Calculations on F on O's site next to interstitial H in HfZrO4 (Pc) (on the O site with 1 Hf + 2 Zr neighbours at a mean 2.11 Å, net spin 0 μB at charge +2 and 1 μB at charge +1) with HSE06 (remark: one charge is never the lowest (negative U); the pair isn't bound at some charges; such values missed their lab check) yield a relaxation energy (charge +2, from the geometry of charge +1) of 1.05 eV, a Huang Rhys factor (charge +2, from the geometry of charge +1) of 23, an effective phonon energy (charge +2, along the +2/+1 configuration coordinate) of 39 meV and an effective phonon energy (charge +1, along the +2/+1 configuration coordinate) of 35 meV.

With DD-r2SCAN, we obtain for the Si-O pair (Si_C–O_i) in 4H-SiC (on the hexagonal site of C, net spin 1 μB at charge -1 and 0 μB at charge -2) (remark: one charge is never the lowest (negative U); such values missed their lab check) a relaxation energy (charge -1, from the geometry of charge -2) of 0.77 eV, a Huang Rhys factor (charge -1, from the geometry of charge -2) of 16, an effective phonon energy (charge -1, along the -1/-2 configuration coordinate) of 45 meV, a relaxation energy (charge -2, from the geometry of charge -1) of 0.78 eV, a Huang Rhys factor (charge -2, from the geometry of charge -1) of 16 and an effective phonon energy (charge -2, along the -1/-2 configuration coordinate) of 44 meV.

With HSE06, we obtain for Cr on Zn's site in wurtzite ZnO (P63mc) (net spin 2 μB at charge +2 and 3 μB at charge +1) (remark: from an extrapolated curve; such values missed their lab check) a relaxation energy (charge +1, from the geometry of charge +2) of 1.30 eV and a Huang Rhys factor (charge +1, from the geometry of charge +2) of 29.

With HSE06, we obtain for Bi on Ge's site next to S on Ge's site in diamond-cubic Ge (Fd-3m) (net spin 1 μB at charge 0 and 0 μB at charge -1) (remark: it has rearranged away from the named sites; one charge is never the lowest (negative U); such values missed their lab check) a relaxation energy (charge 0, from the geometry of charge -1) of 0.31 eV, a Huang Rhys factor (charge 0, from the geometry of charge -1) of 45, an effective phonon energy (charge 0, along the 0/-1 configuration coordinate) of 7 meV, an effective phonon energy (charge -1, along the 0/-1 configuration coordinate) of 12 meV and an emission width at 0 K (hole capture at charge -1) of 0.12 eV.

With HSE06, we obtain for the B-vacancy pair (B_Al–Va_N) in wurtzite AlN (net spin 1 μB at charge -2 and 0 μB at charge -3, in a metastable form at charge -2) (remark: it has rearranged away from the named sites; one charge is never the lowest (negative U); the same atoms are lower as another defect; such values missed their lab check) a relaxation energy (charge -2, from the geometry of charge -3) of 0.91 eV, a Huang Rhys factor (charge -2, from the geometry of charge -3) of 20, an effective phonon energy (charge -2, along the -2/-3 configuration coordinate) of 39 meV, a relaxation energy (charge -3, from the geometry of charge -2) of 0.93 eV, a Huang Rhys factor (charge -3, from the geometry of charge -2) of 19 and an effective phonon energy (charge -3, along the -2/-3 configuration coordinate) of 42 meV.

With HSE06, we obtain for a substitutional Tc impurity at the Al site (Tc_Al) in alpha-Al2O3 (net spin 1 μB at charge -1 and 0 μB at charge -2) (remark: a lower electronic state was found; such values missed their lab check) a relaxation energy (charge -1, from the geometry of charge -2) of 1.28 eV, a Huang Rhys factor (charge -1, from the geometry of charge -2) of 19, an effective phonon energy (charge -1, along the -1/-2 configuration coordinate) of 57 meV, a relaxation energy (charge -2, from the geometry of charge -1) of 1.19 eV, a Huang Rhys factor (charge -2, from the geometry of charge -1) of 18 and an effective phonon energy (charge -2, along the -1/-2 configuration coordinate) of 55 meV.

Calculations on a substitutional P impurity at the Ge site (P_Ge) in hexagonal GeO2 (net spin 1 μB at charge 0 and 0 μB at charge -1) with HSE06 (remark: one charge is never the lowest (negative U); such values missed their lab check) yield a relaxation energy (charge 0, from the geometry of charge -1) of 1.26 eV, a Huang Rhys factor (charge 0, from the geometry of charge -1) of 44, an effective phonon energy (charge 0, along the 0/-1 configuration coordinate) of 24 meV, a relaxation energy (charge -1, from the geometry of charge 0) of 1.25 eV, a Huang Rhys factor (charge -1, from the geometry of charge 0) of 42 and an effective phonon energy (charge -1, along the 0/-1 configuration coordinate) of 25 meV.

With HSE06, we obtain for the F-In pair (F_O–In_Hf) in baddeleyite-type HfO2 (on the O site with 3 Hf neighbours at a mean 2.08 Å, net spin 1 μB at charge -1 and 0 μB at charge -2) (remark: one charge is never the lowest (negative U); it has rearranged away from the named sites; from an extrapolated curve; such values missed their lab check) a relaxation energy (charge -2, from the geometry of charge -1) of 1.70 eV.

Calculations on a substitutional Pb impurity at the Zn site (Pb_Zn) in sphalerite ZnSe (net spin 0 μB at charge +2 and 1 μB at charge +1) with HSE06 (remark: such values missed their lab check) yield a relaxation energy (charge +2, from the geometry of charge +1) of 0.36 eV, a Huang Rhys factor (charge +2, from the geometry of charge +1) of 17, an effective phonon energy (charge +2, along the +2/+1 configuration coordinate) of 20 meV, a relaxation energy (charge +1, from the geometry of charge +2) of 0.42 eV, a Huang Rhys factor (charge +1, from the geometry of charge +2) of 20 and an effective phonon energy (charge +1, along the +2/+1 configuration coordinate) of 20 meV.

Calculations on the Al-O pair (Al_Zn–O_i) in InGaZnO4 (P2/m) (with its cations ordered, net spin 0 μB at charge +1 and 1 μB at charge 0, in a metastable form at charge +1) with HSE06 (remark: a lower electronic state was found; one charge is never the lowest (negative U); such values missed their lab check) yield a relaxation energy (charge +1, from the geometry of charge 0) of 2.65 eV.

With DD-r2SCAN, we obtain for N on O's site next to interstitial H in bixbyite In2O3 (Ia-3) (net spin 1 μB at charge +1 and 0 μB at charge 0, in a metastable form at charge 0) (remark: one charge is never the lowest (negative U); such values missed their lab check) a relaxation energy (charge +1, from the geometry of charge 0) of 1.06 eV, a Huang Rhys factor (charge +1, from the geometry of charge 0) of 32, an effective phonon energy (charge +1, along the +1/0 configuration coordinate) of 29 meV, a relaxation energy (charge 0, from the geometry of charge +1) of 1.22 eV, a Huang Rhys factor (charge 0, from the geometry of charge +1) of 30 and an effective phonon energy (charge 0, along the +1/0 configuration coordinate) of 37 meV.

With DD-r2SCAN, we obtain for a substitutional Co impurity at the La site (Co_La) in hexagonal La2O3 (net spin 3 μB at charge -1 and 2 μB at charge -2, in a metastable form at charge -2) (remark: it has rearranged away from the named sites; such values missed their lab check) a relaxation energy (charge -1, from the geometry of charge -2) of 1.73 eV.

With r2SCAN, we obtain for the In-vacancy pair (In_Ga–Va_Ga) in hexagonal GaN (net spin 2 μB at charge -1 and 1 μB at charge -2, in a metastable form at charge -2) (remark: such values missed their lab check) a relaxation energy (charge -1, from the geometry of charge -2) of 0.37 eV, a Huang Rhys factor (charge -1, from the geometry of charge -2) of 8.3, an effective phonon energy (charge -1, along the -1/-2 configuration coordinate) of 33 meV, a relaxation energy (charge -2, from the geometry of charge -1) of 0.37 eV, a Huang Rhys factor (charge -2, from the geometry of charge -1) of 7.5 and an effective phonon energy (charge -2, along the -1/-2 configuration coordinate) of 38 meV.

With DD-r2SCAN, we obtain for the C-N pair (C_Si–N_i) in diamond cubic Si (net spin 1 μB at charge 0 and 0 μB at charge -1) (remark: such values missed their lab check) a relaxation energy (charge 0, from the geometry of charge -1) of 0.17 eV, a Huang Rhys factor (charge 0, from the geometry of charge -1) of 5.7, an effective phonon energy (charge 0, along the 0/-1 configuration coordinate) of 30 meV, a relaxation energy (charge -1, from the geometry of charge 0) of 0.15 eV, a Huang Rhys factor (charge -1, from the geometry of charge 0) of 4.8 and an effective phonon energy (charge -1, along the 0/-1 configuration coordinate) of 32 meV.

With HISS, we obtain for a substitutional Y impurity at the Zr site (Y_Zr) in monoclinic ZrO2 (net spin 1 μB at charge 0 and 0 μB at charge -1) (remark: the same atoms are lower as another defect; from an extrapolated curve; such values missed their lab check) a relaxation energy (charge 0, from the geometry of charge -1) of 1.36 eV and a Huang Rhys factor (charge 0, from the geometry of charge -1) of 35.

With r2SCAN, we obtain for the C-H pair (C_N–H_i) in β-Si3N4 (P6_3/m) (on the N site with 3 Si neighbours at a mean 1.74 Å, net spin 1 μB at charge -1 and 0 μB at charge -2, in a metastable form at charge -2) (remark: one charge is never the lowest (negative U); the pair isn't bound at some charges; from an extrapolated curve; such values missed their lab check) a relaxation energy (charge -2, from the geometry of charge -1) of 1.40 eV and a Huang Rhys factor (charge -2, from the geometry of charge -1) of 25.